First-principles data

| Compound | Symmetry | Theory | Result |
|---|---|---|---|
| Y6CO2N2 | No. 12 | DFT (r2SCAN) | Y–O nearest-neighbor distance 2.38 angstrom; Y–C nearest-neighbor distance 2.39 angstrom; Y–N nearest-neighbor distance 2.41 angstrom |
| superfluorous phase B (Mg10Si3O14F4) | - | DFT (r2SCAN) | Si–O nearest-neighbor distance 1.61 angstrom; Mg–F nearest-neighbor distance 1.94 angstrom; Mg–O nearest-neighbor distance 2.03 angstrom |
| NaTlBeCl4 (sodium thallium beryllium chloride) | No. 11 | r2SCAN+rVV10 | Be–Cl nearest-neighbor distance 2.01 angstrom; Na–Cl nearest-neighbor distance 2.74 angstrom; Tl–Cl nearest-neighbor distance 3.12 angstrom |
| Hf3Zr6N (hafnium zirconium nitride) | No. 36 | DFT (r2SCAN) | Hf–N nearest-neighbor distance 2.21 angstrom; Zr–N nearest-neighbor distance 2.25 angstrom; Hf–Zr nearest-neighbor distance 3.14 angstrom; Zr–Zr nearest-neighbor distance 3.15 angstrom |
| Sc5MgAg6 | Immm | DFT (r2SCAN) | Sc–Ag nearest-neighbor distance 2.93 angstrom; Mg–Ag nearest-neighbor distance 2.96 angstrom |
| CdHgOSe | No. 29 | DFT (r2SCAN) | Cd–O nearest-neighbor distance 2.19 angstrom; Hg–O nearest-neighbor distance 2.26 angstrom; Hg–Se nearest-neighbor distance 2.57 angstrom |
| AcPd4Al | Cmmm | DFT (r2SCAN) | Pd–Al nearest-neighbor distance 2.61 angstrom; Ac–Pd nearest-neighbor distance 3.04 angstrom |
| LaCoIr2Al4 | R-3m | DFT (r2SCAN) | Co–Al nearest-neighbor distance 2.39 angstrom; Ir–Al nearest-neighbor distance 2.50 angstrom; La–Al nearest-neighbor distance 3.20 angstrom |